Computed values

Formula; Space group; System; Method; Remark; Total spin moment ms of the cell [μB]; Maximum atom-resolved spin moment [μB]
Ga3Al2BAs6; P3m1; neutral As vacancy (site 2 of 6), 48-atom cell; optB88-vdW; doubtful: the moment doesn't fit the electron count, so bands are partly filled on this k-mesh; 0.778; 0.147
ilmenite-type CuVO3; R-3; Bi substituting for V, 1 in 8; GGA-PBEsol; -; 2; 0.260